Simulation summary

Task: estimate the r2SCAN on HSE06 geometries result for a complex of a F atom occupying an O lattice site and a F atom occupying an O lattice site in ferroelectric orthorhombic hafnium dioxide (charge +1, spin 1/2, on the O site with 3 Hf at a mean 2.10 Å and the O site with 3 Hf at a mean 2.10 Å, about C1 symmetry, nucleus: Hf with 7 O at 2.05 to 2.23 Å, 3.34 Å from the atom with the most spin) (remark: hardly checked against measurements for such a metal; this charge is never the stable one; the electron may be partly the host's own; the orbital term is left out, and may be large; the isotropic part lacks core polarization).
Answer: ¹⁷⁷Hf isotropic hyperfine parameter a_iso 32.3 MHz and axial part (A∥ − A_iso)/2 of the ¹⁷⁷Hf hyperfine tensor -0.92 MHz

Q: What does RPBE give for Ni at the Rh(111)/3C-SiC(111) coincidence interface with Si-terminated SiC (areal solute density 1/0.75 nm⁻², commensurate 4:3 surface cells, θ = 30°, ε(SiC) = 0.7%, 0.7%) (remark: the same calculation in r2SCAN missed its lab check; an idealized interface, with no sites tried inside the SiC; the conductor would break within itself first)?
A: The Rice-Wang strengthening energy per solute atom (positive = strengthening, negative = embrittling), solute remaining on the Rh surface is -0.02 eV.

Task: estimate the LDA on r2SCAN+rVV10 geometries result for an unsupported 6-cation-layer ZrO2 (101) slab cleaved from the tetragonal P42/nmc phase (indexed on a 3.6 × 3.6 × 5.2 Å cell, with 2 H2O taken up on each face, doped with 2 Gd for Zr and 1 O vacancy per 45 Å² cell, dopants in the second cation layer) (remark: not checked against measurements; includes a lasting rearrangement of the host; sensitive to the arrangement of H).
Answer: vacuum-level step change ΔΔE_vac (doped minus undoped, dopant side minus opposite side) -0.63 eV

Task: estimate the DFT (PBEsol) result for randomly placed Ag atoms on Al sites in CuAl2 [I4/mcm] (11.9 per 100 lattice sites, or 18% of the Al sites).
Answer: D_calc 5.55 g/cc and relative volume difference from the pristine crystal with the same number of sites (uncertain by 0.5 percentage points or more) 0.8 %

Q: What does rev-vdW-DF2 give for gaseous AgBrC5F6N2, the monomer of Ag3(C5BrF6N2)3 (C5BrF6N2 has SMILES FC(F)(F)c1n[n-]c(C(F)(F)F)c1Br) (from the crystal with space group Pbca, 8 formula units per primitive cell)?
A: The total dipole moment is 7.76 D.

Q: What does r2SCAN meta-GGA give for scandium trialuminide (Al3Sc) [Pm-3m] (L1₂ structure, uniaxial deformation normal to (111) with the transverse lattice parameters held fixed)?
A: The bond length d of the most stretched Al–Al pair at a tensile strain of 0% is 2.887 Å, the bond length d of the most stretched Al–Al pair at a tensile strain of 1.2% is 2.910 Å, the bond length d of the most stretched Al–Al pair at a tensile strain of 3% is 2.945 Å, the bond length d of the most stretched Al–Al pair at a tensile strain of 6% is 3.004 Å, the bond length d of the most stretched Al–Al pair at a tensile strain of 9% is 3.063 Å and the bond length d of the most stretched Al–Al pair at a tensile strain of 12% is 3.122 Å.

Task: estimate the r2SCAN+rVV10//rev-vdW-DF2 result for the reaction NiCp(NO)* → Ni(cyclo[CCHCHCHCH])(NO)* + H* on Al/Ni-terminated NiAl(110) precovered with 4.3 C2H5 per nm² (simulation cell of 0.94 nm² in the surface plane) (remark: the same calculation in rev-vdW-DF2 missed its lab check on clean surfaces' barriers; the layer rearranges into a higher form than its reference, and a lower one may exist; the barrier may be too high, as the path starts above the reactants' lowest state).
Answer: activation barrier relative to the adsorbed reactant 1.83 eV

Task: estimate the collision-limit rate theory on r2SCAN-D4//ωB97X-D3(BJ) result for gas-phase ligand exchange between TaH3I2 and AlH3 to form TaH4I and AlH2I (remark: not checked against measurements; no saddle was found, and the real rate may be far lower; one step's saddle wasn't found in DFT; the pair may be trapped as a complex).
Answer: upper limit to log₁₀ k at 100 °C (high-pressure limit, k in cm³ molecule⁻¹ s⁻¹) -15.0, upper limit to log₁₀ k at 200 °C (high-pressure limit, k in cm³ molecule⁻¹ s⁻¹) -13.6, upper limit to log₁₀ k at 300 °C (high-pressure limit, k in cm³ molecule⁻¹ s⁻¹) -12.6 and upper limit to log₁₀ k at 400 °C (high-pressure limit, k in cm³ molecule⁻¹ s⁻¹) -12.0